Relaxed structures from a DFT study of an Al vacancy near the interface of Si3N4 on the polar faces of Al0.25Ga0.75N

They can include metastable forms and reference structures, such as a clean host or a free molecule. Learned potentials proposed many of the starting structures, and made any amorphous part.

A periodic cell (Al39Ga110H42N292Si100, charge -1, net moment 2 μB), relaxed in HSE06:
583
Lattice="11.0371 11.4701 0 -11.9201 11.4701 0 -0.3003 -0.2072 23.7841" pbc="T T T"
H -4.207 10.322 0.016
H 7.312 10.32 0.004
N 0.034 6.631 0.523
N -1.727 12.676 0.468
N 9.758 12.673 0.469
N -0.403 18.105 0.53
N -2.306 4.412 0.672
N -2.749 15.883 0.674
N 0.749 3.523 0.831
N 2.121 8.903 0.827
N -0.926 9.684 0.808
N -7.175 11.077 0.769
N 4.303 11.079 0.763
N -4.931 13.453 0.795
N 6.551 13.457 0.789
N -8.089 14.185 0.828
N 3.388 14.192 0.823
N 0.306 14.998 0.83
N -5.83 16.498 0.757
N 5.647 16.501 0.759
N 1.681 20.374 0.843
N -1.356 21.154 0.822
N 3.101 5.803 0.923
N -3.176 7.375 0.914
N -6.236 8.045 0.912
N 5.242 8.044 0.897
N 1.188 11.895 0.936
N -3.615 18.844 0.908
N -4.015 10.424 1
N 7.476 10.425 0.992
N -10.284 11.888 0.953
N 2.657 17.282 0.957
Ga -3.182 13.975 1.242
Ga 8.303 13.97 1.238
Ga 1.79 7.044 1.345
Ga -1.34 7.86 1.325
Al -2.235 10.975 1.309
Al 9.254 10.972 1.316
Al -0.042 13.156 1.347
Ga -1.784 19.332 1.333
Al 0.406 1.681 1.354
Ga 2.58 4.098 1.449
Ga -0.528 4.872 1.388
Ga -3.646 5.576 1.437
Al 4.759 6.27 1.443
Al 0.829 10.196 1.39
Ga 6.103 11.747 1.405
Ga -5.385 11.75 1.423
Ga -8.559 12.366 1.434
Ga 2.917 12.369 1.417
Ga -6.234 14.666 1.396
Ga 5.245 14.664 1.389
Ga -0.972 16.348 1.391
Ga -4.09 17.05 1.442
Ga 1.343 18.526 1.372
Al 0.396 21.663 1.422
Ga -4.493 8.634 1.542
Ga 6.986 8.634 1.532
Ga -7.579 9.332 1.495
Ga 3.903 9.328 1.482
Ga 2.134 15.571 1.45
Al 4.32 17.742 1.45
N -2.685 2.518 3.244
N -2.259 10.944 3.225
N 9.232 10.942 3.229
N -3.133 13.993 3.249
N 0.358 1.759 3.269
N -0.517 4.846 3.299
N 4.815 6.325 3.349
N 1.728 7.102 3.334
N -1.378 7.844 3.284
N 0.847 10.086 3.294
N 6.088 11.678 3.349
N -0.091 13.234 3.262
N 5.219 14.795 3.348
N -0.961 16.323 3.303
N -1.82 19.316 3.288
N 0.421 21.55 3.328
N 2.573 4.055 3.393
N -3.654 5.55 3.361
N -6.653 6.332 3.37
N -4.531 8.616 3.448
N 6.949 8.624 3.427
N -7.581 9.324 3.419
N 3.888 9.324 3.413
N -5.397 11.679 3.368
N -8.428 12.427 3.379
N 3.044 12.431 3.361
N -6.261 14.794 3.35
N 2.128 15.531 3.396
N -4.1 17.025 3.361
N 1.289 18.588 3.367
Ga -2.276 4.288 3.944
Al 3.045 5.83 3.912
Al 2.129 8.851 3.925
Ga -0.94 9.653 3.916
Ga -10.234 11.92 3.916
Ga 1.238 11.922 3.892
Ga -1.83 12.72 3.935
Ga 9.657 12.713 3.939
Ga -4.927 13.49 3.929
Ga 6.557 13.484 3.915
Al 2.597 17.305 3.915
Ga -1.374 21.119 3.93
Ga 0.805 3.523 3.961
Ga -0.033 6.607 3.979
Ga -3.149 7.344 3.974
Al -6.264 8.082 4.013
Al 5.217 8.076 4.048
Ga -4.03 10.439 3.966
Ga 7.453 10.432 3.96
Ga -7.136 11.147 4.034
Ga 4.34 11.129 3.989
Ga -8.017 14.23 3.985
Ga 3.458 14.23 3.975
Ga 0.356 14.999 3.958
Ga -2.726 15.768 3.951
Al -5.84 16.536 3.977
Al 5.646 16.528 3.97
Ga -0.48 18.084 3.991
Ga -3.601 18.823 3.984
Al 1.696 20.328 3.996
N 2.996 5.83 5.833
N 1.858 8.776 5.793
N 2.559 17.327 5.842
N -1.376 1.229 5.892
N 0.776 3.543 5.916
N -2.226 4.305 5.893
N -5.37 5.049 5.855
N -0.051 6.543 5.928
N -3.145 7.362 5.91
N 5.294 8.032 5.853
N -6.286 8.132 5.891
N -9.312 8.857 5.896
N -0.973 9.659 5.867
N -4.066 10.455 5.917
N 7.441 10.459 5.908
N 4.436 11.437 5.891
N -10.224 11.932 5.889
N 1.235 11.949 5.869
N -1.832 12.703 5.888
N -4.933 13.421 5.898
N 6.568 13.456 5.887
N -8.026 14.216 5.926
N 3.447 14.255 5.915
N 0.329 15.024 5.913
N -2.67 15.774 5.899
N -5.809 16.484 5.856
N -0.464 18.032 5.939
N -3.557 18.831 5.911
N -1.375 21.123 5.88
N -7.112 11.13 5.984
Ga -2.7 2.509 6.511
Ga 2.577 4.049 6.522
Al -0.5 4.793 6.521
Ga -3.603 5.56 6.496
Ga -6.704 6.324 6.513
Ga 4.782 6.352 6.5
Al 1.708 7.027 6.496
Ga -1.366 7.875 6.529
Ga -4.503 8.645 6.504
Ga 6.944 8.638 6.49
Al -7.583 9.367 6.523
Ga -10.645 10.15 6.548
Ga -2.287 10.927 6.542
Ga 9.219 10.912 6.543
Al -5.377 11.684 6.531
Al 6.188 11.711 6.538
Ga -3.167 13.978 6.51
Ga -6.251 14.728 6.533
Ga 5.229 14.735 6.528
Ga 2.119 15.545 6.518
Al -0.944 16.281 6.521
Ga -4.059 17.042 6.491
Al 1.281 18.572 6.49
Ga -1.804 19.345 6.534
Ga 0.389 1.738 6.557
Ga 0.781 10.197 6.552
Ga -8.467 12.436 6.564
Ga 2.957 12.492 6.567
Ga -0.074 13.225 6.553
N -0.488 4.789 8.417
N -3.649 5.556 8.431
N 1.717 7.075 8.365
N -4.532 8.627 8.448
N 6.966 8.633 8.437
N -7.555 9.331 8.413
N -5.386 11.686 8.435
N 6.122 11.701 8.419
N -0.931 16.267 8.417
N -4.095 17.029 8.432
N 1.286 18.572 8.38
N 0.419 1.703 8.527
N -2.715 2.508 8.452
N 2.612 4.01 8.483
N -6.651 6.319 8.472
N 4.824 6.295 8.462
N -1.371 7.915 8.471
N -10.631 10.194 8.52
N 0.816 10.217 8.498
N -2.277 10.921 8.492
N 9.214 10.918 8.496
N -8.497 12.472 8.525
N 2.959 12.504 8.505
N -0.03 13.18 8.523
N -3.166 13.976 8.453
N -6.289 14.748 8.492
N 5.191 14.759 8.486
N 2.165 15.493 8.477
N -1.808 19.385 8.477
N 3.916 9.34 8.921
Ga -2.276 4.313 9.033
Al -5.37 5.037 9.05
Ga -0.042 6.599 9.034
Ga -3.162 7.362 9.017
Al -6.254 8.092 9.029
Al 5.251 8.063 8.992
Ga 4.32 11.197 9.014
Ga -2.727 15.788 9.027
Ga -0.48 18.078 9.027
Ga -3.607 18.837 9.02
Ga -1.389 1.236 9.11
Ga 0.848 3.519 9.133
Ga 3.035 5.821 9.098
Ga -9.324 8.862 9.11
Ga 2.089 8.851 9.055
Ga -4.057 10.411 9.087
Ga 7.426 10.4 9.091
Ga -7.169 11.136 9.065
Ga -1.837 12.712 9.108
Ga -4.941 13.47 9.093
Ga 6.547 13.479 9.096
Al -8.022 14.231 9.105
Al 3.452 14.249 9.104
Ga 0.398 14.995 9.129
Al -5.817 16.503 9.052
Ga 2.579 17.295 9.091
Ga -0.932 9.701 9.199
Al -10.202 11.926 9.167
Al 1.271 11.934 9.175
Ga -1.36 21.165 9.192
N -5.346 5.008 10.943
N -3.132 7.383 10.925
N 5.276 8.029 10.907
N -6.265 8.088 10.917
N -5.79 16.462 10.946
N -3.569 18.854 10.931
N -2.278 4.316 10.955
N 2.97 5.85 11.045
N -0.016 6.639 10.954
N 2.103 8.804 11.047
Al 3.911 9.315 10.97
N -4.05 10.411 11.049
N -7.213 11.048 11.005
N 4.284 11.173 10.971
N -8.017 14.235 11.005
N 3.459 14.263 11.001
N -2.723 15.783 10.952
N 2.525 17.323 11.038
N -0.456 18.114 10.95
N -1.408 1.297 11.053
N 0.823 3.499 11.129
N -9.3 8.811 11.078
N 7.428 10.412 11.054
N -10.233 11.924 11.089
N 1.249 11.93 11.095
N -1.851 12.768 11.051
N -4.881 13.447 11.064
N 6.607 13.466 11.062
N 0.379 14.973 11.125
N -0.925 9.762 11.213
N -1.362 21.227 11.213
Ga -0.505 4.869 11.532
Ga -0.954 16.339 11.524
Al 0.356 1.712 11.646
Al -2.687 2.583 11.581
Ga -3.613 5.622 11.582
Ga -6.693 6.274 11.557
Ga 4.79 6.285 11.587
Ga -1.372 7.904 11.607
Ga -4.492 8.596 11.566
Ga 6.976 8.591 11.59
Al -7.551 9.267 11.601
Ga -5.455 11.638 11.595
Ga 6.025 11.647 11.601
Al -0.086 13.182 11.646
Al -3.133 14.051 11.576
Ga -6.249 14.702 11.627
Ga 5.231 14.704 11.627
Ga -4.064 17.094 11.581
Ga -1.824 19.37 11.607
Al 1.679 7.089 11.692
Ga -8.445 12.44 11.705
Ga 3.04 12.46 11.717
Al 1.226 18.547 11.677
Ga 2.61 4.069 11.784
Ga -2.346 11.028 11.753
Ga 9.126 11.027 11.754
Ga 2.162 15.539 11.781
Ga -10.539 10.12 11.864
Ga 0.962 10.113 11.888
H 0.241 1.509 13.225
H -0.208 12.991 13.225
H -8.214 12.581 13.289
H 3.269 12.633 13.301
N -2.535 2.943 13.388
N -5.821 11.487 13.429
N 5.659 11.502 13.43
N -2.975 14.412 13.384
N -0.685 5.197 13.458
N -3.402 5.765 13.498
N -6.469 6.102 13.456
N 5.053 6.064 13.471
N -1.491 7.81 13.499
N -4.502 8.274 13.453
N 6.972 8.272 13.476
N -1.119 16.667 13.454
N -3.833 17.235 13.495
N 0.947 18.627 13.55
N -1.933 19.283 13.501
N 1.388 7.148 13.563
N 4.045 8.574 13.618
N -7.424 8.687 13.555
N 2.954 4.269 13.665
H 4.245 9.573 13.727
N -6.348 14.589 13.741
N 5.132 14.613 13.734
N 2.507 15.753 13.661
N -9.906 9.833 13.816
N 1.582 9.821 13.827
N -2.896 11.471 13.809
N 8.576 11.475 13.812
H -0.018 4.535 13.88
Si -2.325 4.564 13.932
H -7.217 9.619 13.944
H -5.378 14.847 13.949
H 6.102 14.867 13.949
Si -2.764 16.033 13.928
H -0.452 16.004 13.874
Si -3.085 7.407 14.008
Si -5.993 7.612 14.041
Si -3.533 18.878 14.012
Si -0.212 6.841 14.118
Si 5.463 7.604 14.06
Si -0.662 18.31 14.115
Si -7.362 16.108 14.223
Si 4.109 16.12 14.216
H 0.45 2.65 14.306
Si 2.419 8.334 14.313
H 0.013 14.119 14.306
Si 1.938 19.817 14.313
H -2.156 10.979 14.359
H 9.315 10.981 14.361
Si -4.519 11.19 14.491
Si 6.951 11.189 14.494
Si -6.305 12.818 14.457
Si 5.168 12.821 14.456
Si -3.074 13.193 14.567
Si 8.396 13.193 14.572
N 0.556 3.387 15.012
N 0.117 14.858 15.011
Si 2.176 3.903 15.128
Si -10.581 10.604 15.112
Si 0.908 10.594 15.115
Si 1.734 15.377 15.126
N -4.652 12.854 15.154
N 6.821 12.86 15.162
N -10.392 12.274 15.383
N 1.089 12.272 15.38
N -0.8 10.649 15.534
N -1.246 22.123 15.534
N -2.275 4.316 15.6
N -2.712 15.784 15.596
N -3.019 7.852 15.716
N -8.553 14.211 15.715
N 2.927 14.217 15.71
N -3.455 19.323 15.72
N -1.378 1.838 15.77
N 5.697 7.627 15.783
N -5.794 7.655 15.753
N -4.89 10.179 15.791
N 6.586 10.175 15.794
N -7.258 11.943 15.772
N 4.221 11.953 15.778
N -1.814 13.306 15.766
N -0.393 6.785 15.871
N 4.257 16.309 15.949
N -0.829 18.258 15.869
Si -0.861 3.459 16.026
N -8.673 8.049 16.006
N 2.786 8.024 16.044
Si -1.3 14.927 16.025
N -7.222 16.299 15.957
Si -0.096 0.81 16.136
Si -0.532 12.276 16.132
Si -8.894 12.65 16.147
Si 2.585 12.653 16.142
H -2.432 5.108 16.206
H -2.876 16.576 16.2
N 1.943 5.245 16.262
Si -4.447 8.589 16.29
Si 7.028 8.581 16.292
N 1.502 16.725 16.255
Si -1.675 7.582 16.75
Si -7.109 7.933 16.746
Si -2.117 19.052 16.75
Si 4.369 7.928 16.751
N -10.196 10.023 16.751
N 1.286 10.03 16.762
Si -6.21 10.868 16.777
Si 5.262 10.862 16.773
Si -7.393 14.815 16.849
Si 4.09 14.817 16.843
H -5.512 13.525 16.928
H 5.966 13.526 16.922
Si 0.49 5.752 17.006
Si 0.046 17.221 17.006
Si 3.437 5.397 17.061
Si 2.995 16.868 17.055
Si -0.364 10.2 17.152
Si -0.809 21.671 17.152
Si 2.504 9.15 17.446
Si -8.971 9.163 17.446
N -7.238 9.578 17.379
N 4.238 9.576 17.381
N -0.415 4.215 17.469
N -0.854 15.684 17.468
N -6.237 13.828 17.584
N 5.248 13.838 17.582
H -4.671 6.053 17.697
H -5.111 17.523 17.698
N -1.182 8.916 17.79
N -9.329 12.824 17.793
N 2.148 12.834 17.788
N -1.619 20.385 17.791
N -0.145 0.315 17.862
N -2.081 6.433 17.946
N -0.59 11.786 17.86
N -2.519 17.901 17.945
N 4.055 6.699 17.964
N -4.402 8.77 18.006
N 7.086 8.771 18.009
N -5.079 11.592 18.034
N 6.4 11.594 18.032
N 3.607 18.177 17.951
N 3.492 4.007 18.068
N 3.053 15.482 18.062
H -9.892 12.09 18.192
H 1.594 12.094 18.191
N 0.6 6.745 18.443
N 0.16 18.217 18.441
H -3.178 13.617 18.524
H 8.308 13.613 18.511
Si -3.55 5.995 18.651
Si -4.114 10.362 18.731
Si 7.365 10.363 18.727
Si -3.991 17.467 18.651
Si -9.249 14.201 18.798
Si 2.228 14.207 18.795
Si -1.419 3.893 18.905
Si -1.861 15.364 18.904
N -1.831 2.211 18.979
Si -6.018 12.752 19.011
Si 5.464 12.752 19.005
N -2.273 13.683 18.978
N -3.126 4.432 19.2
Si -0.913 6.515 19.229
N -9.371 8.847 19.185
N 2.106 8.844 19.19
N -3.567 15.902 19.2
Si -1.354 17.987 19.228
Si -1.117 0.687 19.276
Si -1.558 12.157 19.272
N -2.505 10.675 19.354
N 8.974 10.675 19.354
Si -1.372 9.3 19.487
Si -1.815 20.771 19.488
Si -4.981 8.127 19.568
Si 6.499 8.129 19.567
Si 4.271 6.281 19.674
Si 3.828 17.752 19.67
N 1.298 3.031 19.826
Si 1.601 7.265 19.788
N -6.942 11.407 19.812
N 4.536 11.414 19.809
N 0.853 14.505 19.822
Si 1.159 18.738 19.786
N -0.55 4.979 19.933
N -0.991 16.452 19.933
N -8.108 13.765 19.982
N 3.362 13.774 19.985
N -6.497 16.377 20.032
N 4.979 16.381 20.026
N 2.559 5.861 20.131
N -3.985 6.864 20.101
N -6.587 7.929 20.12
N 4.894 7.929 20.125
N 2.119 17.335 20.126
N -4.424 18.334 20.102
N -1.585 7.777 20.17
N -4.842 9.755 20.17
N 6.635 9.759 20.167
N -5.524 13.956 20.225
N 5.949 13.959 20.223
N -2.024 19.248 20.17
Si -4.378 4.057 20.292
Si -4.818 15.528 20.293
N -0.029 9.892 20.441
Si -9.762 10.064 20.424
Si 1.716 10.064 20.422
N -9.783 11.79 20.361
N 1.694 11.792 20.357
N -0.47 21.362 20.439
Si 1.125 4.66 20.467
Si 0.68 16.132 20.466
Si 4.782 9.745 20.648
Si -7.027 14.838 20.612
Si 4.449 14.843 20.609
Si -6.697 9.743 20.651
Si -8.151 12.204 20.654
Si 3.326 12.208 20.65
Si 1.127 1.601 20.905
Si 0.684 13.073 20.902
N -0.491 0.937 20.998
H -0.386 10.706 20.954
N -0.934 12.409 20.997
H -0.826 22.175 20.954
Si -2.791 7.375 21.317
H 0.147 8.223 21.349
Si -3.231 18.848 21.317
H -0.294 19.694 21.347
N 0.691 7.362 21.4
N 0.253 18.836 21.399
N -8.339 9.889 21.519
N 3.139 9.894 21.516
Si -4.218 10.092 21.767
Si 7.26 10.096 21.762
N -4.135 4.324 22.031
N -3.548 11.746 22.019
N 7.931 11.75 22.015
N -4.574 15.794 22.031
N 0.767 4.828 22.179
N -1.94 6.029 22.208
N -3.282 8.742 22.175
N 8.199 8.748 22.17
N 5.53 10.156 22.25
N 0.329 16.302 22.18
N -2.378 17.502 22.21
N -5.949 10.15 22.254
H -4.352 12.293 22.343
H 7.125 12.3 22.329
N -7.855 12.41 22.331
N 3.622 12.416 22.328
N -7.413 15.112 22.266
N 4.064 15.12 22.264
Si -1.669 1.256 22.375
N 1.665 2.298 22.393
N -1.375 3.035 22.379
H -6.015 6.143 22.389
H 5.46 6.138 22.388
Si -2.111 12.728 22.374
N 1.222 13.773 22.389
N -1.815 14.507 22.379
Si -0.174 6.237 22.486
Si -0.613 17.712 22.492
Si -2.525 4.405 22.684
Si -2.966 15.878 22.686
Si -7.428 10.829 22.804
Si 4.051 10.833 22.798
Si -6.159 16.22 22.789
Si 5.319 16.223 22.788
Si 0.365 3.349 22.892
Si -8.5 13.883 22.893
Si 2.976 13.889 22.887
Si -0.077 14.823 22.891
H 1.897 8.684 23.592
H -1.293 9.452 23.571
H 1.45 20.156 23.608
H -1.703 20.929 23.584
H -3.531 7.332 23.689
H -6.507 7.89 23.677
H 4.969 7.889 23.662
H -3.966 18.795 23.683
